First-principles data

Calculations on Sb3AlPAs3 [Pm] with DFT (PBEsol) yield a mean density of states in a window of roughly ±0.2 eV centred on EF of 0.203 states/eV per atom.
Calculations on FeCoB₂ [I4̄m2, #119] (ε_biax = -2.25% in the (001) plane) with DFT (PBE) yield a mean density of states in a window of roughly ±0.2 eV centred on EF of 0.531 states/eV per atom, a spin polarisation in the vicinity of the Fermi level of -43.86 %, a maximum local spin moment of 1.524 Bohr magnetons, an E(ε) − E(0) of 13.25 meV per atom and an average in-plane normal stress (+ tensile, − compressive) of -11.87 GPa.
Calculations on HgGaTe2 [R-3m] with revPBE+D3 (remark: doubtful) yield a mean density of states in a window of roughly ±0.2 eV centred on EF of 0.217 states/eV per atom.
With r2SCAN meta-GGA, we obtain for RuWO₅ [Amm2, #38] (ε_biax = +1.5% in the (010) plane) a mean density of states in a window of roughly ±0.2 eV centred on EF of 0.275 states/eV per atom, an E(ε) − E(0) of 9.161 meV per atom and an average in-plane normal stress (+ tensile, − compressive) of 7.679 GPa.
With DFT (PBEsol), we obtain for Cd₂ZnSe₂Te [Immm, #71] a mean density of states in a window of roughly ±0.2 eV centred on EF of 0.248 states/eV per atom.
Calculations on RhCuAl₄ [I422, #97] (+1% axial strain in the [001] direction) with DFT (PBE) (remark: doubtful: the k-mesh, or the interpolation on it, may be too coarse) yield a mean density of states in a window of roughly ±0.2 eV centred on EF of 0.381 states/eV per atom.
Calculations on Hf₃P₂S₃ [P6̄2m, #189] (ε_biax = -4.5% in the (0001) plane) with DFT (PBEsol) yield a mean density of states in a window of roughly ±0.2 eV centred on EF of 0.169 states/eV per atom.
Calculations on PtNi₃Si₄ [Pm, #6] (ε_biax = +1% in the (001) plane) with DFT (PBE) yield a mean density of states in a window of roughly ±0.2 eV centred on EF of 0.298 states/eV per atom, an E(ε) − E(0) of 2.138 meV per atom and an average in-plane normal stress (+ tensile, − compressive) of 2.630 GPa.